DFT results

Task: estimate the harmonic transition-state theory on RPBE//rev-vdW-DF2 result for the reaction Ni(acac)2* → Ni(acac)* + acac* on Al/Ni-terminated NiAl(110) precovered with 1.2 acac per nm² (1.64 nm² cell, acac: acetylacetonate) (remark: the barrier may be far too high, as the path may not begin at the reactant's lowest pose; the path may rise further; only an estimate, as no saddle converged; may be too fast, as any rise to the separated fragments isn't counted; the reactant is unbound in this method, so this means little).
Answer: 200 °C forward rate constant, log10(k/s⁻¹) 13.0, 300 °C forward rate constant, log10(k/s⁻¹) 13.1 and 400 °C forward rate constant, log10(k/s⁻¹) 13.1

Task: estimate the rev-vdW-DF2 result for the reaction SiH$_3$Cl* → SiH$_2$Cl* + H* on Si-terminated MnP-type RhSi(011) (axes b < a < c) precovered with 10.1 F per nm² (slab cell with a surface area of 1.58 nm²) (remark: this method missed its lab check on clean surfaces' barriers; the surface itself rearranges; the layer rearranges into a lower form than its reference; an adsorbed state may be short-lived; the layer has a lower arrangement that the search missed; the saddle has no imaginary mode on a rigid slab; counts from the reactant's rearranged layer; may include a further rebuilding of the surface; the saddle is mainly another motion than the bond's breaking).
Answer: activation barrier relative to the adsorbed reactant 0.06 eV